PET-OMat-S (machine-learned potential) predicts that Cu2AuNi3 (P6/mmm) has a bulk elastic modulus of 133 GPa. DFT-PBEsol gives Mg2SiSe4 (Fd-3m) a bulk elastic modulus of 64 GPa. PET-OMat-S (machine-learned potential) predicts that Ti3TaC2Ge2 (Pmm2) has a bulk elastic modulus of 142 GPa. WC predicts that ZrPo (P6_3/mmc) has a bulk elastic modulus of 85 GPa.